Calculated properties

amorphous InGaZnO<sub>4</sub> quenched at 3 K/ps, O atom (bonded to 3 In and 1 Ga at 1.80 to 2.38 Å), non-defective cell, melt-quench realization 3 by HSE06 on r2SCAN geometries (remark: such values missed their lab check; a learned potential made the glass) => quadrupole coupling C_Q of ¹⁷O -3.38 MHz
α-quartz silica in P3<sub>2</sub>21, Cu interstitial, spin-polarized, total moment 1 μB at charge state 0 and 0 μB at charge state -1, not the lowest-energy structure but a metastable one at charge state -1 by HISS + one-dimensional multiphonon theory with HSE06 coupling (remark: one charge is never the lowest (negative U); such values missed their lab check badly, and real capture can be far faster) => direct multiphonon capture cross-section at 300 K (electron capture at charge 0) 2.4e-14 cm²
CCCHO* → HCO* + C2* on Mo(110) by rev-vdW-DF2 (remark: this method missed its lab check) => activation barrier from the adsorbed reactant 0.86 eV
gas-phase dissociative electron attachment e⁻ + In(OMe)2 → In(OMe)⁻ + OCH3 by ωB97M-V//ωB97X-D3(BJ) (remark: not checked against measurements) => thermochemical threshold energy at 0 K 0.95 eV
Si(100)-(2×1) with a monolayer of hydrogen (one H on every dimerized Si), reaction Si-H* + ZrCl4 → Si-Cl* + ZrHCl3 (ligand's swap with surface hydrogen), simulation cell of area 1.18 nm² by r2SCAN+rVV10 (remark: so low a frequency is only rough) => lower bound on the transition state's imaginary frequency 29 cm-1
near-interface oxygen vacancy in a-HfO<sub>2</sub>/a-InGa<sub>3</sub>Zn<sub>2</sub>O<sub>8</sub>, a-InGa<sub>3</sub>Zn<sub>2</sub>O<sub>8</sub> side, 2.6 Å from interface 2, local coordination 1 Ga + 1 In + 1 Zn by HISS (remark: one site in one model; one charge is only metastable; the glass itself may hold the carrier; not converged with the cell's size; a lower structure may be missing; the same calculation in HSE06 missed its lab check) => transition level above valence band of amorphous InGa3Zn2O8 (+2/+1) 4.41 eV
reaction RuO(cod)* → RuO* + cod* on Ru(0001), cod: 1,5-cyclooctadiene by rev-vdW-DF2 (remark: the saddle has no imaginary mode on a rigid slab; DFT didn't follow the whole path) => Ru-C distance in the transition state (breaking bond) 2.79 Å, net Bader charge on the adsorbate in the transition state -0.52 e, zero-point correction to the forward barrier -0.12 eV
OH-terminated amorphous HfO<sub>2</sub> (6.7 OH nm⁻²), reaction O-H* + Hf(NMe2)4 → O-Hf(NMe2)3* + HNMe2 (Hf(NMe2)4 = tetrakis(dimethylamido)hafnium) at a full inhibitor layer of bis(dimethylamino)dimethylsilane (bound by SiMe2(NMe2)2 + H* → SiC4H12N* + C2H7N; 1.7 per nm²), less one molecule per cell,, 1.19 nm² periodic slab, gas held at 10 Pa by transition-state theory on HSE06-D3(BJ)//r2SCAN+rVV10 (remark: not checked against measurements; one patch of a glass that a learned potential made; other bonds change too; with estimated vibrations) => log10 of the rate constant of the reaction from the adsorbed state in s⁻¹ (250 °C) 10.5, log10 of the reverse rate constant in s⁻¹ (250 °C) 11.9, log10 of the reaction probability per collision (250 °C) 0.0
lithium tantalate (LiTaO<sub>3</sub>) in R3c, LiNbO<sub>3</sub> prototype, [0001] compression, all other stresses zero by r²SCAN => transverse strain (along [2-1-10], at 12% compressive strain) 4.0 %
slab model of the orthorhombic Pca21 ZrO<sub>2</sub> (111) surface (free-standing, 4 cation layers), polar c axis, bare surfaces by r2SCAN+rVV10 (remark: not checked against measurements) => effective coordination number in cation layer 1 (counted from the polarization's positive face) 5.4, effective coordination number in cation layer 2 (counted from the polarization's positive face) 6.7, effective coordination number in cation layer 3 (counted from the polarization's positive face) 6.6, effective coordination number in cation layer 4 (counted from the polarization's positive face) 5.6
product complex of the gas-phase silylation CoCp(CO)2 + SiH4 → Co(SiH3)(CO)2 + CpH, singlet spin state by ωB97X-D3(BJ) => H-C distance (bond that the reaction forms) 1.10 Å, H-C Mayer bond order (bond that the reaction forms) 0.95
boron phosphide (BP) in F-43m, Frank partial at the edge of an interstitial-type faulted loop, Burgers vector 1/3⟨111⟩, line along ⟨110⟩, fault plane (111), core structure: 5/7 ring, with every atom fourfold, dipole array with cores 16 Å apart by r²SCAN (remark: not checked against measurements; the cell has little or no gap, so it may not be converged) => smallest bond angle (at the P core) 83 degrees, largest bond angle (at the P core) 141 degrees
gaseous MoSCl⁻, quintet, anion of: chlorosulfidomolybdenum by B2GP-PLYP-D3(BJ)//ωB97X-D3(BJ) => electronic energy of the triplet relative to the quintet 0.15 eV
CdF<sub>2</sub>(111), reaction Cd* + 2 F* + Hhfac(g) → Cd vacancy + CdF(hfac)(g) + HF(g) at a top Cd atom (originally bonded to 7 F), cell area 1.50 nm² by RPBE//r2SCAN+rVV10 (remark: r2SCAN+rVV10 missed its lab check on which materials etch) => overall reaction energy per atom removed 2.21 eV